Computed values

We ran hybrid DFT (HSE06) on the Hg_{Zn} defect in ScZr₂Rh₄Zn (R3̄m) (1 in 4) (remark: doubtful: it includes the strain energy of another functional's geometry) and found that its substitution energy is 0.72 eV. When the Ge_{Si} defect in CaSiN₂ (I4̄2d) (1 in 16) is calculated with MACE-MPA-0 (machine-learned potential), the substitution energy is 2.33 eV. When the N_{S} defect in AuAg₂S₂ (I4/mmm) (1 in 10) is calculated with r²SCAN-L (remark: doubtful: it includes the strain energy of another functional's geometry), the substitution energy is 3.20 eV. We ran r²SCAN+rVV10 on the Sc_{Pb} defect in macedonite (PbTiO₃) (1 in 8) and found that its substitution energy is -3.66 eV. When the Ga_{Pb} defect (next to 1 S and 5 Te) in Pb₆STe₅ (P1̄) (1 in 12) is calculated with DFT (r2SCAN), the substitution energy is 0.97 eV. We ran WC on Se substituting for Te (site 2 of 6) in a sheet of Bi5SbS3Te6 (1 in 12) (remark: doubtful: it includes the strain energy of another functional's geometry) and found that its substitution energy is -0.42 eV. We ran hybrid DFT (HSE06) on Cu substituting for Ru in W2RuNi (P4/mmm) (1 in 8) (remark: doubtful: it includes the strain energy of another functional's geometry) and found that its substitution energy is 1.24 eV. We ran DFT (r2SCAN) on Ir substituting for Pt in BaMgPt2Zn (I-4m2) (1 in 10) and found that its substitution energy is 1.32 eV. We ran mBEEF on the Br_{Se} defect in Hf₂SnS₅Se (P3m1) (1 in 4) (remark: doubtful: it includes the strain energy of another functional's geometry) and found that its substitution energy is 0.11 eV. When Fe substituting for Mn in TiMoMn4 (F-43m) (1 in 16) is calculated with DFT-PBEsol, the substitution energy is 0.02 eV. We ran DFT (LDA) on the Hf_{Mg} defect in chalcopyrite MgSiP₂ (I4̄2d) (1 in 10) (remark: doubtful: it includes the strain energy of another functional's geometry) and found that its substitution energy is 1.78 eV. We ran DFT-PBEsol on the Re_{Mo} defect in Ta₃W₃Mo (R3m) (1 in 4) and found that its substitution energy is -0.38 eV.